Calculated properties

We ran mTASK on SrAl2S4 (strontium thioaluminate) (space group I422) and found that its hole mass (harmonic mean over directions) is 1.508 m_e. We ran DFT (PBEsol) on Sr2NaAsO (space group P4/mmm) and found that its hole mass (harmonic mean over directions) is 0.171 m_e, its shear modulus (Hill average) is 40.78 GPa, its Young's modulus (Hill average) is 97.53 GPa, its elastic constant C11 is 118.6 GPa and its elastic constant C12 is 29.94 GPa. We ran v2-sregTM on BiLaRa2O6 (space group C2/m) (remark: doubtful) and found that its hole mass (harmonic mean over directions) is 4.401 m_e. When CdLi2GeSe4 (space group I-42m) is calculated with PBEsol+D3, the hole mass (harmonic mean over directions) is 0.715 m_e. We ran DFT-LDA on Ga4YBN6 (space group P3m1) and found that its hole mass (harmonic mean over directions) is 1.171 m_e. We ran r²SCAN+SOC on ZnLi2SiS4 (space group I-42m) and found that its hole mass (harmonic mean over directions) is 1.203 m_e. When BiHgAgF6 (space group P3) is calculated with vdW-DF3-opt1 (remark: doubtful), the hole mass (harmonic mean over directions) is 6.869 m_e. We ran DFT (PBEsol) on ScFrO2 (space group I-42d) and found that its hole mass (harmonic mean over directions) is 1.588 m_e, its shear modulus (Hill average) is 14.50 GPa, its Young's modulus (Hill average) is 39.75 GPa, its elastic constant C11 is 93.36 GPa and its elastic constant C12 is 28.72 GPa. We ran DFT-LDA on PbB2ZrS6 (space group R-3) and found that its hole mass (harmonic mean over directions) is 0.508 m_e. When TaScCa2O6 (space group I4/m) is calculated with DFT (PBEsol) (remark: doubtful), the hole mass (harmonic mean over directions) is 0.784 m_e. We ran vdW-DF on Co3IrSb4TeSe3 (space group R3) and found that its hole mass (harmonic mean over directions) is 0.397 m_e. When CsRb2As (space group Fm-3m) is calculated with DFT (PBEsol), the hole mass (harmonic mean over directions) is 0.752 m_e, the shear modulus (Hill average) is 7.15 GPa, the Young's modulus (Hill average) is 18.35 GPa, the elastic constant C11 is 19.20 GPa and the elastic constant C12 is 11.51 GPa. We ran TASK on PbCs2Br3I (space group I4mm) and found that its hole mass (harmonic mean over directions) is 0.416 m_e. When ZnCdMgS3 (space group P3m1) is calculated with rVV10, the hole mass (harmonic mean over directions) is 0.443 m_e. When SnPb2STeSe (space group Imm2) is calculated with r2SCAN meta-GGA (remark: doubtful), the hole mass (harmonic mean over directions) is 0.123 m_e. When Cs2TeCl4Br2 (space group I4/mmm) is calculated with r2SCAN meta-GGA, the hole mass (harmonic mean over directions) is 1.498 m_e. When AlInMgS4 (space group I-4) is calculated with DFT (PBEsol) (remark: doubtful), the hole mass (harmonic mean over directions) is 1.520 m_e. When WAg2Se4 (space group I-42m) is calculated with BEEF-vdW (remark: doubtful: it relaxed to a cell whose proportions differ from the given one's by over 8%), the hole mass (harmonic mean over directions) is 0.799 m_e, the shear modulus (Hill average) is 7.43 GPa, the Young's modulus (Hill average) is 18.26 GPa, the elastic constant C11 is 45.75 GPa and the elastic constant C12 is 7.20 GPa. We ran DFT (PBEsol) on Ag2CaSrP2 (space group P-3m1) (remark: doubtful: the gap is so narrow that the bands may be inverted) and found that its hole mass (harmonic mean over directions) is 0.072 m_e. We ran r2SCAN meta-GGA on Cs3RbS2 (space group P-4m2) and found that its hole mass (harmonic mean over directions) is 2.231 m_e. We ran DFT (PBEsol) on Bi2Ba5OTe (space group P4/mmm) and found that its hole mass (harmonic mean over directions) is 0.155 m_e, its shear modulus (Hill average) is 18.87 GPa, its Young's modulus (Hill average) is 47.77 GPa, its elastic constant C11 is 66.31 GPa and its elastic constant C12 is 20.82 GPa. When Al2InP2Sb (space group Cm) is calculated with MN15-L (remark: doubtful), the hole mass (harmonic mean over directions) is 0.281 m_e. When InScZnLi2Se4S (space group Cm) is calculated with DFT (PBEsol), the hole mass (harmonic mean over directions) is 0.711 m_e, the shear modulus (Hill average) is 13.29 GPa, the Young's modulus (Hill average) is 35.80 GPa, the highest zone-centre vibration of the computed cell is 381.6 cm⁻¹, the energy of mixing from Li2ZnIn2Se4S and Li2ZnSc2Se4S in the Cm structure is -8.137 meV/atom and the Poisson's ratio (Hill average) is 0.346. We ran SCAN+rVV10 on RbPSe3 (space group Immm) (remark: doubtful) and found that its hole mass (harmonic mean over directions) is 0.747 m_e. When CsIn2ClBr2 (space group I4/mmm) is calculated with DFT (PBEsol), the hole mass (harmonic mean over directions) is 0.431 m_e, the elastic constant C11 is 26.49 GPa, the elastic constant C12 is 20.98 GPa, the elastic constant C13 is 6.26 GPa and the elastic constant C33 is 37.07 GPa. When MgCdF4 (space group I41md) is calculated with r2SCAN meta-GGA (remark: doubtful), the hole mass (harmonic mean over directions) is 2.370 m_e. We ran TASK on MgAl2GeO6 (space group R3) and found that its hole mass (harmonic mean over directions) is 2.359 m_e. We ran PBEsol+D3(BJ) on ordered BeSe0.5Te0.5 (space group I-42d) and found that its hole mass (harmonic mean over directions) is 0.399 m_e. We ran PBEsol+D3(BJ) on BiCsS2 (space group R3m) and found that its hole mass (harmonic mean over directions) is 1.245 m_e. We ran OFR2 on Mg2GeO4 (magnesium orthogermanate) (space group I-42m) (remark: doubtful) and found that its hole mass (harmonic mean over directions) is 4.642 m_e. When Pb6Se3TeS2 (space group C2/m) is calculated with r2SCAN meta-GGA, the hole mass (harmonic mean over directions) is 0.141 m_e. We ran r2SCAN meta-GGA on Li2MgHgAs2 (space group P-4m2) and found that its hole mass (harmonic mean over directions) is 0.132 m_e.